First-principles data

Compound & Symmetry & System & Method & Remark & Result \\
\hline
silicon & - & complex of a Te substitutional and a vacancy, at the global minimum of its migration energy profile & HSE06 & the same calculation in r2SCAN missed its lab check & algebraically smallest eigenvalue of P$_{ij}$, the elastic dipole tensor, in the 0 charge state (positive if the crystal expands) -4.6 eV; P$_{2}$ (q = 0), elastic dipole tensor eigenvalue with P$_{1}$ ≤ P$_{2}$ ≤ P$_{3}$ (positive for expansion) -4.6 eV; largest principal value of the elastic dipole tensor in charge state 0 (positive for lattice expansion) 1.7 eV \\
aluminum nitride & - & interstitial O, charge -1, spin 1/2, about Cs symmetry, nucleus: Al with 1 O at 1.73 Å and 3 N at 1.88 Å, 3.14 Å from the atom with the most spin & HSE06 & this charge is never the stable one; the isotropic part lacks core polarization & principal ²⁷Al hyperfine coupling of smallest magnitude -6.69 MHz; intermediate-magnitude principal value of the ²⁷Al hyperfine tensor -9.54 MHz; largest-magnitude principal value of the ²⁷Al hyperfine tensor -10.0 MHz \\
a-In–Ga–Zn–O with cation ratio In:Ga:Zn = 1:1:4 & - & Zn atom (neighbours O at 1.94, 1.94 and 1.95 Å; H at 1.72 Å; nearest metal Zn at 3.00 Å; 1.72 Å from the defect) at interstitial H (charge 0; as H on metal; nearest metals Zn at 1.7 Å, Zn at 1.8 Å, Ga at 3.1 Å, Ga at 3.2 Å and Zn at 3.7 Å) & r²SCAN & a learned potential made the glass; the structure isn't a minimum in HSE06; the isotropic part lacks core polarization; this form is never the stable one in HSE06 & zinc-67 isotropic hyperfine constant 7.5 MHz; principal ⁶⁷Zn hyperfine coupling constant of smallest magnitude 1.1 MHz; principal ⁶⁷Zn hyperfine coupling constant of intermediate magnitude -6.0 MHz; principal ⁶⁷Zn hyperfine coupling constant of largest magnitude 27.3 MHz \\
the reaction CNC(CH3)NC* + O* → CNC(CH2)NC* + OH* on Rh(111) & - & - & harmonic transition-state theory on RPBE//rev-vdW-DF2 & - & log10 of the site-normalized forward rate constant in s⁻¹ at unit coverages, 200 °C -6.3; log10 of the site-normalized forward rate constant in s⁻¹ at unit coverages, 300 °C -3.0; log10 of the site-normalized forward rate constant in s⁻¹ at unit coverages, 400 °C -0.7; lg(k$_{rev}$/s⁻¹) at 300 °C, site-normalised, unit coverages 6.8 \\
InAs (F-43m) with a substitutional scandium concentration of 1.1×10²¹ cm⁻³ (6.25% of the indium sublattice) & - & non-SOC calculation, ordered array of charge-neutral dopants, undoped r2SCAN+rVV10 cell parameters & TASK on r²SCAN geometries & not checked against measurements & dopant scattering strength for electrons 1.19 eV from the band edge at scattering vector 1.03 Å⁻¹, as rms matrix element times cell volume 95 eV Å³ \\
cation-deficient wurtzite Al$_{0.75}$Sc$_{0.25}$N with 6.25% of cation sites vacant to compensate Si on 18.8% of cation sites & - & zero external stress, random alloy modelled by one Al$_{24}$Sc$_{12}$Si$_{9}$N$_{48}$ SQS, no domain walls & r²SCAN+rVV10 & not checked against measurements & piezoelectric coefficient e$_{33}$ 2.73 C/m2; piezoelectric coefficient e$_{31}$ -0.70 C/m2; piezoelectric coefficient e$_{15}$ -0.19 C/m2; thin-film piezoelectric stress constant e31,f (clamped) -2.18 C/m2 \\
SiC (polytype 3C, space group F-43m, dopant Ga, C-site dopant occupancy 3.12%, concentration 1.5×10²¹ cm⁻³) & - & periodic charge-neutral doping, pristine r2SCAN lattice constants, SOC not included & LAK on r²SCAN geometries & not checked against measurements; the valence band edge is ill-defined & calculated mean energy of the second-lowest majority-spin impurity band in the gap (above the valence band edge) 0.91 eV; calculated bottom of the second-lowest majority-spin impurity band in the gap (above the valence band edge) 0.78 eV; calculated top of the second-lowest majority-spin impurity band in the gap (above the valence band edge) 1.08 eV; filling of the second-lowest majority-spin impurity band in the gap 100 %; share on Ga of the second-lowest majority-spin impurity band in the gap 29 %; weight of the second-lowest majority-spin in-gap impurity band on the atoms neighboring Ga 24 % \\
the reaction SiBrCl* → SiCl* + Br* on Si-terminated tetragonal MoSi2(112) & - & - & rev-vdW-DF2 & this method missed its lab check & activation barrier relative to the adsorbed reactant 0.16 eV \\
wurtzite GaN & P63mc & Mg on Ga's site next to a vacancy of N, charge +1, spin 1/2, about Cs symmetry & PBEsol on HSE06 geometries & this charge is never the stable one & total spin population on the Ga atoms 0.53 electrons; total spin population on the Mg atoms 0.11 electrons; total spin population on the N atoms 0.36 electrons \\
NH3 adsorbed on Si-terminated C54-TiSi2(111) & - & - & rev-vdW-DF2 & - & change in zero-point vibrational energy (ZPVE) upon adsorption 0.11 eV; adsorbate net charge from Bader charge analysis 0.04 e; adsorption-induced work function change at a coverage of one adsorbate per 1.36 nm² -0.55 eV; wavenumber of the stiffest harmonic adsorbate mode 3436 cm^-1 \\
a-In–Ga–Zn–O with cation ratio In:Ga:Zn = 1:3:2 & - & O atom (neighbours Ga at 1.84 Å (which has 4 O), Ga at 2.05 Å (6 O), In at 2.16 Å (5 O); 3.23 Å from the defect) at an O vacancy (charge +1; the missing O was bonded to 1 In and 2 Zn; nearest metals In at 2.0 Å, Zn at 2.0 Å, Zn at 2.5 Å, In at 3.4 Å and In at 3.4 Å) & r²SCAN & not checked against measurements; a learned potential made the glass; this form is never the stable one in HSE06 & ¹⁷O a$_{iso}$ -33.0 MHz; ¹⁷O hyperfine tensor eigenvalue closest to zero -23.7 MHz; principal value of A(¹⁷O) with the second-largest magnitude -23.8 MHz; largest-magnitude principal value of the ¹⁷O hyperfine tensor -51.6 MHz \\
low-density amorphous structure of InGaZnO$_{4}$ at 5.53 grams per cubic centimetre & - & O atom (bonded to 3 In at 2.03 to 2.09 Å), quenched structure 8, no defects & r²SCAN with semicore states & such values missed their lab check; a learned potential made the glass & NQCC C_Q for ¹⁷O 4.47 MHz \\
bare copper(100) & - & inhibitor layer of (dimethylamino)trimethylsilane (bound by SiMe3(NMe2) → SiC5H14N* + ½ H2), 1.0 molecules per nm² in a 1.01 nm² surface cell & r²SCAN+rVV10 & - & mean interatomic distance of the C-Cu bonds to the surface 2.13 Å; mean interatomic distance of the N-Cu bonds to the surface 2.16 Å; mean charge of a molecule's largest adsorbed fragment from Bader analysis -0.37 e; change in the cell's dipole moment from the uninhibited surface (positive if its positive end points outward) 0.61 e Å \\
Cl atom loss from gaseous V(SiH$_{3}$)Cl$_{3}$ to form V(SiH$_{3}$)Cl$_{2}$ & - & - & B2GP-PLYP-D3(BJ)//ωB97X-D3(BJ) & not checked against measurements; spin-contaminated & D_0 3.42 eV \\
F⁻ coordination to aqueous [TeF$_{4}$(H$_{2}$O)] forming [TeF$_{5}$]⁻ with loss of H$_{2}$O & - & - & LC-ωPBE-D3(BJ)/SMD//B3LYP-D4 with no outer waters & the same calculation in ωB97M-V/SMD missed its lab check; the method's mean absolute error on like measurements is 8.8 log units & log10 of the association constant at 25 °C 20.2 \\
amorphous SiO2 with 4.1 OH per nm² & - & reaction Ru(tmm)(CO)3 → Ru(tmm)(CO)2* + CO (Ru(tmm)(CO)3 = tricarbonyl(trimethylenemethane)ruthenium) at a full inhibitor layer of acetic acid (bound by AcOH + OH* → C2H3O2* + H2O; 3.4 per nm²), 1.45 nm² cell, gas at 10 Pa & transition-state theory on optB88-vdW//r²SCAN+rVV10 & not checked against measurements; from a constrained structure, not a true saddle; one patch of a glass that a learned potential made; the constraint may raise the top; the slab has a lower form; with estimated vibrations & log10 of the surface reaction rate constant relative to the adsorbed state, k in s⁻¹, T = 250 °C -6.9 \\